DFT results

SOGGA predicts that a neutral Ba vacancy in Ba2ZnGa4Ge3 [P-4m2] (30-atom cell, from the pure elements) (remark: doubtful: it includes the strain energy of another functional's geometry) has a formation energy E_f of 3.37 eV.